Task: estimate the r²SCAN0 result for In3Ga3NP4As (P1).
Answer: calculated smallest direct gap 1.905 eV

Task: estimate the PET-OMat-S (machine-learned potential) result for Y3GeN (Pm-3m).
Answer: bulk modulus 91 GPa

Q: What does DFT (r2SCAN) give for InGa5Al2As8 (indium gallium aluminum arsenide) (C2)?
A: The mean electron mass is 0.08 electron masses.

Task: estimate the BEEF-vdW result for CuVO3 (copper vanadium oxide) (Im-3) (-3% biaxial strain parallel to (001), zero out-of-plane strain).
Answer: density of states within about 0.4 eV of the Fermi level 0.462 states/eV per atom

Task: estimate the hybrid DFT (HSE06) result for Co (P4132) (-1.2% biaxial strain in the (001) plane).
Answer: density of states within about 0.4 eV of the Fermi level 0.318 states/eV per atom, spin polarisation near the Fermi level -41.05 % and largest spin moment on one atom 2.039 μB
In experiments on unstrained Co (phase not stated), the ordered moment is 1.71 μB (for Co, net of 3d and 4s parts, neutron diffraction).

Task: estimate the CHGNet 0.3.0 (machine-learned potential) result for CoGeO3 (Cmcm) (remark: not the ground state; without LO-TO splitting).
Answer: top optical phonon 611 cm⁻¹

Q: What does DFT (PBEsol) give for the Hf-Co-Ga compound Hf3Co4Ga (P4/mmm)?
A: The density is 12.32 g/cm³, the mean distance to the nearest neighbour is 2.621 Å, the lattice constant a is 5.983 Å, the lattice constant c is 3.166 Å and the mean distance from the Hf site to its 8 nearest neighbours is 2.657 Å.

Q: What does DFT (PBEsol) give for ZrRuCoGe (zirconium ruthenium cobalt germanide) (P-43m)?
A: The volume is 14.2 Å³ per atom.